Calculated properties

[r2SCAN+rVV10] (0001) surface of GaN, three quarters of its topmost gallium atoms capped by OH and the remainder by H₂O, following adsorption of 1.0 HF per square nanometer, in-plane supercell area: 1.05 nm2 (remark: a rebuilt layer, which a real surface needn't reach; from a provisional projection; the polar slab has an unscreened field; the starting surface has a lower form): avg. ICOHP (N–Ga back bonds, intact), before modification, surface N binding 1 added H = -5.79 eV, mean ICOHP of remaining nitrogen–gallium back bonds after the modification at surface N attached to 1 added H = -5.60 eV
[optB88-vdW on rev-vdW-DF2 geometries] clean Ir(111) single-crystal surface, ordered monolayer of the carboxylic acid C7H5F9O2 (R-COOH → RCOO* + ½ H2, R = 1H,1H,2H,2H-perfluorohexyl), 2.24 × 10¹⁴ molecules/cm², 1 per cell (remark: not checked against measurements; noisy by about 0.05 eV): WF of the uncoated surface = 5.78 eV
[DD-r2SCAN] alpha-Al2O3 [R-3c], Si on Al's site, net spin 0 μB at charge +1 and 1 μB at charge 0 (remark: one charge is never the lowest (negative U)): offset ΔQ of the potential energy curve minima for charge states +1 and 0 = 3.30 amu^½ Å, largest atomic displacement between the +1 and 0 charge states = 0.37 Å
[HSE06 on r2SCAN geometries] InGaZnO₄ quenched into the amorphous state at 3 K ps⁻¹, O atom (bonded to 2 In and 2 Zn; 3.55 Å from the defect) at an O vacancy holding two H (charge 0; as two H on metals; the missing O was bonded to 2 In and 2 Zn; nearest metals In at 2.0 Å, Zn at 2.0 Å, Zn at 2.2 Å, In at 2.7 Å and Ga at 3.3 Å) (remark: such values missed their lab check; a learned potential made the glass; the sign means little, as η is near 1): ¹⁷O NMR quadrupolar coupling parameter C_Q = 3.45 MHz
[r2SCAN+rVV10] (2×2) adatom and rest-atom reconstruction of bare Si(111), Cl atom (in CH3AlCl; bonded to Al, and to Si of the surface) of reacted AlMe2Cl (split into CH3AlCl (on Si) and CH3 (on Si)), adsorbate coverage of 0.65 per nm² (remark: the real surface's full reconstruction is left out; other products may be lower): chlorine–aluminum bond length = 2.46 Å, adsorbate–substrate bond distance d(Cl–Si) = 2.24 Å, z coordinate relative to the highest non-hydrogen atom of the slab without adsorbate = 0.9 Å
[DFT-r2SCAN] dipalladium silicide [P6̄2m], Fe diffusing interstitially: Q_Bader(Fe), lowest-energy state = 0.54 e, m_Fe, lowest-energy state = 3.13 Bohr magnetons, defect relaxation volume in the ground state = 14.7 Å³, shortest Fe-Si distance in the lowest-energy state = 2.45 Å, shortest Fe-Pd distance in the lowest-energy state = 2.46 Å
[RPBE] Sc solute at the Σ17(410)[001] STGB in fcc Cu, solute concentration per unit boundary area: 1.26 nm⁻² (remark: the same calculation in r2SCAN missed its lab check): E_seg at the most stable site (reference: most stable site in bulk Cu, negative = bound) = -1.27 eV
[DFT-r2SCAN] Hf replacing Ga near the interface of an amorphous HfO₂ layer on amorphous InGa₃Zn₂O₈, z = 1.4 Å into a-InGa₃Zn₂O₈ (z = 0 at interface 1), bonding neighbors: 5 O (remark: one site in one model; shallow levels aren't counted; includes a wider rearrangement of the stack): thermodynamically stable charge state for all Fermi levels in the gap of amorphous InGa₃Zn₂O₈ = 1 e